Simulation summary

[DFT (r2SCAN)] B on a Si site at the Si-terminated NiSi2(111)/O-terminated α-quartz SiO2(0001) coincidence interface, substituting for Si 0.2 Å from the interface plane, towards the SiO2, one solute atom per 0.88 nm², matched at 7:4 surface cells, rotated by 19.1°, SiO2 strained by 2.4% and 2.4% (remark: not checked against measurements; an idealized interface, with no sites tried inside the SiO2; the partner has distorted): segregation energy from a substitutional site in bulk NiSi2 (negative if bound) = -0.81 eV
[DFT (r2SCAN)] P substituting for Ni at the coincidence interface of Si-terminated NiSi2(111) with N-terminated TiN(111), substituting on the most open Ni site, one solute atom per 0.88 nm², matched at 7:12 surface cells, rotated by 10.9°, TiN strained by -2.8% and -2.8% (remark: not checked against measurements; an idealized interface, with no sites tried inside the TiN): segregation energy from a substitutional site in bulk NiSi2 (negative if bound) = -2.57 eV
[DFT-PBEsol] P_Si substitutional defect at the coincidence interface formed by the Si-terminated (111) surfaces of NiSi2 and zinc-blende SiC, 1 solute per 1.13 nm², 9:13 surface unit cell match, twist angle 13.9°, SiC strain 2.9% and 2.9% (remark: not checked against measurements; an idealized interface, with no sites tried inside the SiC): segregation energy from a substitutional site in bulk NiSi2 (negative if bound) (most stable site) = -0.65 eV
[DFT (r2SCAN)] cobalt substituting for silicon at the Σ5 (210)[001] symmetric tilt grain boundary in fluorite NiSi2, substitutional solute on the Si sublattice at the boundary plane, 1.30 nm²/solute (remark: not checked against measurements): segregation energy from a substitutional site in bulk NiSi2 (negative if bound) = -0.18 eV